Compound  Symmetry  System  Functional  Remark  Result
Ta(NH2)Cp(CO)2 adsorbed on N-terminated ε-TaN(10-11)  -  -  rev-vdW-DF2  -  adsorbate net charge from Bader charge analysis -1.56 e; ΔΦ_ads at an area of 1.96 nm² per adsorbate -0.37 eV; maximum harmonic vibrational wavenumber of the adsorbate 3402 cm-1
clean InAs(001) β2(2×4)  -  reaction PH2C(CH3)3(g) → PHC(CH3)3* + H* (dissociative adsorption) at the two atoms of one dimer (bare As and bare As), outermost-layer dimer, 2.96 nm² slab cell  r2SCAN+rVV10  not checked against measurements; the adsorbed state is at another site  precursor-state adsorption energy before reaction (negative = bound) -1.16 eV
amorphous In-Zn oxide (In:Zn = 1:3)  -  O atom (bonded to 3 In and 1 Zn; 3.62 Å from the defect) at an O vacancy (charge 0; the missing O was bonded to 3 In and 1 Zn; nearest metals In at 1.8 Å, In at 2.0 Å, Zn at 2.5 Å, In at 2.7 Å and In at 3.5 Å)  DFT-r2SCAN  such values missed their lab check; a learned potential made the glass; it may ionize in a larger cell  nuclear quadrupole coupling constant C_Q of ¹⁷O -1.73 MHz; asymmetry parameter η of the electric field gradient tensor 0.32
the reaction N2H4* → 2 NH2* on Ru(0001) precovered with 5.9 Cl per nm²  -  1.02 nm² cell  rev-vdW-DF2  this method missed its lab check on clean surfaces' barriers; any barrier to entering the layer is left out  transition-state energy referenced to the vapor-phase reactant -1.33 eV
aluminum  Fm-3m  decohesion at a (111) layer of scandium atoms substituting for aluminum, 3.63 Sc atoms/nm² (1 per 4 primitive in-plane cells), charge-neutral supercell, cleavage plane between atomic layers 2.30 Å apart, Sc in the crystal prior to cleavage  DFT-r2SCAN  estimated from the stress that remains  expansion perpendicular to the sheet 0.21 Å
4H-silicon carbide  -  C(i)-O(i), net magnetization 1 μB (q = +1), 0 μB (q = 0)  HISS  such values missed their lab check  vertical emission energy for radiative electron capture at charge state +1 0.63 eV; vertical optical transition energy for electron ionization at q = 0 2.30 eV; vertical PL energy, valence band hole captured by the defect at q = 0 1.38 eV; vertical excitation energy from the VBM to the defect level, initial charge state +1 3.05 eV
diamond cubic Si  Fd-3m  Al on Si's site next to N on Si's site, charge -1, Cs symmetry  RPBE at r2SCAN's lattice  -  mean N–Si distance over 2 neighbors of the defect N atom in a 64-site cell with one k-point 1.832 Å; Al-N bond distance at the defect in the 64-site cell with one k-point 1.967 Å
P-4m2 phase of Si3Ge in which lead substitutes for 4.17% of the silicon atoms (1.5×10²¹ dopants per cm³)  -  ordered alloy, periodic neutral dopants, 2Si+2Ge neighbor site, undoped r2SCAN lattice parameters, site sym. mm2, w/o SOC  TASK on r2SCAN geometries  not checked against measurements; another form is close in energy, and other methods may prefer it  energy shift of the top of the valence band on doping, with the cores of the host atoms lined up 0.114 eV; unfolded weight at the valence band edge Ev 92 %; Pb-projected weight of the valence-band edge 7.6 %; CBM shift upon doping, with host-core alignment 0.021 eV; CBM spectral weight 96 %; Pb-projected weight of the conduction-band edge 1.9 %
silicon substituted for carbon near the interface of SiO2 with the (1-100) face of 4H-SiC  -  in 4H-SiC, 2.1 Å from interface 2, site coordinated by 4 Si  DFT-HSE06  one site in one model; includes a wider rearrangement of the stack; its rebonding leaves an atom further out short of a bond; not converged with the cell's size; its depth differs with its charge; this method missed its lab check  defect level (+4/+2) above EV of 4H-SiC 0.12 eV; (+4/+2) level below EC of 4H-SiC 3.02 eV; Fermi level above the amorphous SiO2 VBM at which charge states +4 and +2 have equal formation energy 2.61 eV; energy from the +4/+2 transition level up to the amorphous SiO2 CBM 4.86 eV
amorphous oxide of In and Ga in the atomic ratio 2:1  -  In atom (neighbours O at 2.08, 2.13, 2.16 and 2.20 Å; H at 1.99 Å; nearest metal Ga at 3.04 Å; 1.99 Å from the defect) at an O vacancy holding one H (charge +1; as H on metal; the missing O was bonded to 4 In; nearest metals In at 2.1 Å, In at 2.1 Å, In at 2.4 Å, In at 2.5 Å and Ga at 3.4 Å)  r2SCAN ΔSCF  not checked against measurements; a learned potential made the glass; without the cell's charged background, about 0.2 eV higher per unit of positive charge  In 3d XPS binding energy shift vs. the mean over In atoms in the defect-free film 0.38 eV
the gas-phase silylation NbH3Cp2 + SiH4 → NbH2(SiH3)Cp2 + H2  -  -  ωB97X-D3(BJ)  -  reacting Nb-H bond length in reactant 1 1.74 Å; Mayer bond order in reactant 1 of the Nb–H bond involved in the reaction 0.85; Hirshfeld atomic charge on niobium in reactant 1 0.41 e; r(H-Si) for the reacting bond of reactant 2 1.48 Å; MBO(H–Si) for the reacting bond in the second reactant 0.96
ligand redistribution NbHF4(g) + AlH3(g) → NbH2F3(g) + AlH2F(g)  -  -  collision-limit rate theory on PW6B95-D3(BJ)//ωB97X-D3(BJ)  not checked against measurements; no saddle was found, and the real rate may be far lower; the pair may be trapped as a complex  decadic logarithm of an upper limit on the reaction rate constant in cm³ per molecule per second at 100 °C in the high-pressure limit -9.4; decadic logarithm of an upper limit on the reaction rate constant in cm³ per molecule per second at 200 °C in the high-pressure limit -9.3; decadic logarithm of an upper limit on the reaction rate constant in cm³ per molecule per second at 300 °C in the high-pressure limit -9.3; decadic logarithm of an upper limit on the reaction rate constant in cm³ per molecule per second at 400 °C in the high-pressure limit -9.2
Al2SbAs  P-4m2  Sc on Al's site, an ordered alloy, with the pure elements as reservoirs  DFT-HSE06  a hybrid suits this metal reservoir poorly; not checked against measurements  E_form (EF at midgap) -0.45 eV; equilibrium charge state for a mid-gap Fermi level 0.00 e; charge-state 0 formation energy (EF at the VB maximum) -0.45 eV
Rh(EtCp)(cod) adsorbed on Rh(211) precovered with 11.2 H per nm²  -  1.78 nm² cell, cod: 1,5-cyclooctadiene  rev-vdW-DF2  this method missed its lab check on clean surfaces; an adsorbate's ring lies on the surface, and has nearly left its metal; an adsorbed state may be short-lived  coverage-induced change in adsorption energy from the clean surface (positive if weaker) 0.92 eV
SiF2I2* → SiFI2* + F* step on ZrSi2(021) with Si termination and axes c < a < b  -  -  rev-vdW-DF2  not checked against measurements  ΔrE for separately adsorbed species -0.94 eV
pristine hexagonal La2O3(0001)  -  band of the symmetric C-H stretch of CH3 bonded to N (one mode per cell) at the reacting site after the step SiMe3(NMe2) → SiMe3* + NMe2*, slab model with a cell area of 1.2 nm²  r2SCAN+rVV10  not checked against measurements; the product may have lower forms  IR intensity per cell from the dynamic dipole normal to the surface 24 km/mol
added Pt atom in a-Mo2C  -  starting positions at the largest voids, after relaxation, mean over sites  RPBE on r2SCAN geometries  not checked against measurements; a learned potential made the glass  solution energy referenced to bulk Pt 0.75 eV
TiCl4 adsorbed on Al-terminated γ-TiAl(110) precovered with 8.8 CH3 per nm²  -  periodic surface cell of 1.37 square nanometres  rev-vdW-DF2  the surface itself rearranges; the layer rearranges into a higher form than its reference, and a lower one may exist; the layer has a lower arrangement that the search missed; the search may have missed a lower arrangement of the layer; may include a further rebuilding of the surface; the layer is metastable  adsorbate net charge from Bader charge analysis -1.63 e; ΔΦ (after minus before adsorption) -0.04 eV; maximum harmonic vibrational wavenumber of the adsorbate 367 cm-1
CH3N(a) → CH3(a) + N(a) on the Al-terminated (10-11) face of Ni2Al3  -  -  harmonic transition-state theory on optB88-vdW//rev-vdW-DF2  the same calculation in rev-vdW-DF2 missed its lab check on barriers  log10 of the forward rate constant in s⁻¹ at 200 °C -0.6; log10 of the forward rate constant in s⁻¹ at 300 °C 2.1; log10 of the forward rate constant in s⁻¹ at 400 °C 3.9; log10 of the reverse rate constant in s⁻¹ at 300 °C, per site at unit coverages -10.2
N_O in amorphous Ga-Zn oxide (Ga:Zn = 1:2)  -  O site originally coordinated by two Ga at 1.89 and 1.95 Å and two Zn at 2.09 and 2.15 Å  DFT-r2SCAN  a learned potential made the glass; not checked against measurements, and a related check on crystals missed; one site in one model; may include the glass's own relaxation  (+/-) thermodynamic transition level above the valence band edge 0.95 eV
dissociation of gaseous Cr(CO)4(PH3) into Cr(CO)4 and PH3  -  -  r2SCAN-D4//ωB97X-D3(BJ)  not checked against measurements  bond dissociation energy (BDE) at 0 K 1.44 eV
interstitial H near the interface of Si3N4 on the polar faces of Al0.25Ga0.75N  -  Si3N4/Al0.25Ga0.75N(000-1) (N face) interface 2, 5.8 Å into the Al0.25Ga0.75N, 1 N bonded at q = +1, 3 Al bonded at q = -1  HISS  one site in one model; a metastable level in HSE06; the H stays a proton, with its electrons on the stack's own atoms; its depth differs with its charge; the same calculation in HSE06 missed its lab check  E(0/-1) − EV, with EV of Al0.25Ga0.75N 2.30 eV
V_As near the Al0.25Ga0.75As/GaAs(001) interface, with the Al0.25Ga0.75As pseudomorphic  -  2.1 Å into the Al0.25Ga0.75As from interface 1, at a site bonded to 1 Al + 3 Ga, Fermi level at the VBM of GaAs, against grey As  HISS  one site in one model; not converged with the cell's size; not checked against measurements  E_f (q = -1) 5.29 eV; E_f (q = -2) 6.71 eV; E_f (q = -3) 8.00 eV
amorphous In-Ga-Zn oxide (In:Ga:Zn = 2:1:1)  -  interstitial H (charge -1)  DFT-r2SCAN  not checked against measurements; a learned potential made the glass; with the core hole its sign may differ; some sites aren't minima in HSE06; some sites include a lasting rearrangement of the glass; most sites probably have a lower form  site-to-site 1σ variation in the initial-state O 1s CLS for 32 sites, each an average over O within 4 Å of the defect, relative to the same atoms without the defect 0.08 eV
amorphous Ga-Zn oxide (Ga:Zn = 1:1)  -  O atom (neighbours Ga at 1.90 Å (which has 4 O), Ga at 1.97 Å (5 O), Zn at 2.01 Å (4 O), Zn at 2.12 Å (5 O)), defect-free, quenched sample 2, rearranged to a lower form, 1 eV broadening, energy scale calibrated to ZnO's measured peak  LAK with a full core hole on r2SCAN geometries  such values missed their lab check; a learned potential made the glass  O K-edge XANES onset energy at σ = 0.25 Mb 532.78 eV; O K-edge absorption centroid position in the 528–548 eV window 538.61 eV; location of the 1st of 3 maxima in the O K-edge absorption cross-section 535.0 eV; O K-edge photoabsorption peak location (no. 2 of 3) 537.6 eV; photon energy at the 3rd of 3 O K-edge absorption maxima 544.6 eV
hexagonal gallium nitride  -  Zn(Ga)-V(N), charge +1, spin 1/2, about Cs symmetry, nucleus: Ga with 3 N at 1.89 Å, 3.51 Å from the atom with the most spin  PBEsol on HSE06 geometries  this charge is never the stable one; the isotropic part lacks core polarization  isotropic hyperfine parameter a(⁶⁹Ga) 52.6 MHz; axial hyperfine coupling constant b of ⁶⁹Ga (with A∥ = a + 2b) 24.1 MHz
a-InGaZnO (In:Ga:Zn = 3:1:1)  -  In atom (bonded to 5 O; 3.92 Å from the defect) at an O vacancy holding two H (charge 0; as two H on metals; the missing O was bonded to 3 In and 1 Zn; nearest metals In at 2.1 Å, In at 2.1 Å, Zn at 2.3 Å, In at 2.5 Å and Zn at 2.9 Å)  HSE06 on r2SCAN geometries  such values missed their lab check, which had only other elements; a learned potential made the glass  ¹¹⁵In C_Q 420 MHz
β-Si3N4(0001) with 6.0 NH2 and 6.0 NH per nm²  -  etch step (*N)2(*NH)SiH + HF(g) → (*N)2(*NH)SiF + H2(g) (HF replacing H), 1.50 nm² cell  HSE06-D3(BJ)//r2SCAN+rVV10 with a ωB97M-V cluster correction  r2SCAN+rVV10 missed its lab check on barriers  activation energy Ea with respect to the adsorbed reactant state 1.91 eV
fluorinated In2O3(111) surface of the bixbyite phase at a F coverage of 3.4 nm⁻²  -  top In atom (originally bonded to 3 O and 3 F) carrying 1 OiPr (the surface has 1 F fewer), in-plane supercell area: 1.78 nm2  r2SCAN+rVV10  -  QTAIM charge of the In atom 2.00 e; summed ligand Bader charge -0.61 e; distance the In atom is displaced outwards 0.02 Å; shortest bond length between the In atom and the surface 2.11 Å; Nb(In–surface), remaining 5
[WOF4(OH)]²⁻(aq)  -  doublet state, octahedral geometry  ωB97M-V/SMD//B3LYP-D4 with no outer waters  -  W IAO atomic charge 2.02 e; average net charge per F ligand from IAO population analysis -0.67 e; net IAO charge on coordinated hydroxide -0.55 e; oxo ligand charge (IAO) -0.80 e; most positive H atomic charge (IAO) 0.381 e; spin population ρs(W) 0.93
m-hafnium oxide  -  Pd(Hf) center, charge +1, spin 1/2, about C1 symmetry, nucleus: Pd with 6 O at 1.94 to 2.11 Å, part of the defect, 2.01 Å from the atom with the most spin  DFT-HSE06  -  Voronoi spin population of the atom 0.050 electrons; Ns↑ − Ns↓ in the atom's PAW sphere -0.001 electrons; l = 1 component of the spin population in the atom's PAW sphere -0.003 electrons; d-projected spin magnetization within the atom's PAW sphere 0.054 electrons
nickel trialuminide  Pnma  Fe3C type, c < a < b setting, pulled along [001] with all other stress components zero  DFT-r2SCAN  -  ε_trans (⊥ load, ⊥ [100]) at ε_axial = +1% -0.3 %; ε_trans (⊥ load, ⊥ [100]) at ε_axial = +2.5% -0.6 %; ε_trans (⊥ load, ⊥ [100]) at ε_axial = +5% -1.2 %; ε_trans (⊥ load, ⊥ [100]) at ε_axial = +7.5% -1.8 %; ε_trans (⊥ load, ⊥ [100]) at ε_axial = +10% -2.6 %; ε_trans (⊥ load, ⊥ [100]) at ε_axial = +12.5% -3.2 %